According to r2SCAN on r2SCAN+rVV10 geometries, a C atom (bonded to 3 H and C; one of 6 alike) of gaseous tris(diethylamido)gallium (Ga(NEt2)3) (isolated molecule) has a Bader charge on C in the ground state of -0.02 e, a QTAIM charge of C in the presence of the core hole, including the hole's charge of -1.09 e and a max–min spread in initial-state C 1s chemical shifts among like atoms of 0.11 eV.